We ran r2SCAN meta-GGA on Mn3Ni3Sn2 in R3m and found that its Mn 3d orbital occupancy per atom is 5.6, its occupied Mn 3d band centre relative to E_F is -3.27 eV, its Ni 3d orbital occupancy per atom is 9.0, its occupied Ni 3d band centre relative to E_F is -1.93 eV, its Sn 5s orbital occupancy per atom is 1.5 and its occupied Sn 5s band centre relative to E_F is -8.75 eV.